We ran r2SCAN on NaScSTe [Cc] (remark: without LO-TO splitting) and found that its highest phonon wavenumber at q = 0 (without LO–TO splitting) is 312 1/cm. When Ti4SeS [P-6m2] is calculated with HSE06 (remark: doubtful: the average over energy may be far from the value at the Fermi level itself, and can even change the other way), the DOS near EF (about ±0.2 eV) is 0.429 states/eV per atom. We ran r2SCAN-L on the hafnium germanide HfGe [No. 194] (NiAs-type input structure) and found that its E_form is -0.53 eV/atom. We ran rMS-RPBEl on CoCN2 [No. 194] (-1% equibiaxial strain in (0001)) and found that its DOS near EF (about ±0.2 eV) is 0.345 states/eV per atom, its strain energy is 1.501 meV atom⁻¹ and its mean in-plane normal stress in the tension-positive convention is -2.169 GPa. We ran WC on MnCo2Ni2 intermetallic [No. 12] and found that its magnetic moment per atom is 1.11 μB per atom. We ran HSE06 on Al3NPAs [No. 44] and found that its theoretical min. direct gap is 1.213 eV. When BeCdSi2As4 [No. 82] (uniaxial strain ε = -2.25% along [001]) is calculated with PBEsol (remark: without LO-TO splitting), the highest phonon wavenumber at q = 0 (without LO–TO splitting) is 476 1/cm. When the scandium molybdenum nitride ScMoN3 [No. 63] is calculated with PET-OMAD-S (machine-learned potential), the E_form is -0.95 eV/atom. We ran vdW-DF-cx on Co2Fe [C2/c] and found that its magnetic moment per atom is 1.85 μB per atom. When HfAgSn intermetallic [No. 186] is calculated with PBEsol, the DOS near EF (about ±0.2 eV) is 0.331 states/eV per atom, the shear modulus (VRH average) is 47.79 GPa, the VRH Young's modulus is 125.8 GPa, the stiffness matrix element C11 is 190.2 GPa, the stiffness matrix element C12 is 101.5 GPa and the stiffness matrix element C13 is 78.11 GPa. When the scandium thallium indium telluride Sc3Tl2InTe6 [No. 12] is calculated with HISS, the theoretical band-gap energy is 0.63 eV. When the rubidium silver telluride RbAg3Te2 [No. 164] is calculated with optPBE-vdW (remark: doubtful: it relaxed to a cell whose proportions differ from the given one's by over 8%), the E_form is -0.36 eV/atom. We ran MS1 on the sodium lanthanum hafnium oxide NaLaHf2O6 [No. 146] and found that its CBM effective mass is 1.73 m_0. When the lutetium tantalum oxide LuTaO4 [No. 36] is calculated with MACE-MPA-0+D3(BJ) (machine-learned potential), the bulk elastic modulus is 133 GPa. When ZrAuCu [I4mm] is calculated with HSE06, the DOS near EF (about ±0.2 eV) is 0.230 states/eV per atom and the mean Fermi speed is 2.238 10⁵ m/s. When the lead cadmium sulfide Pb2CdS3 [No. 71] (+1.5% equibiaxial strain in (001)) is calculated with r2SCAN, the strain energy is 3.721 meV atom⁻¹ and the mean in-plane normal stress in the tension-positive convention is 1.598 GPa.